{"formula": "Cr3Si-type AlMo₃", "xc": "r²SCAN", "ε_2^inter(0.5 eV)": 44, "ε_2^inter(0.75 eV)": 71, "ε_2^inter(1 eV)": 61, "ε_2^inter(1.25 eV)": 50, "ε_2^inter(1.5 eV)": 36, "ε_2^inter(2 eV)": 31}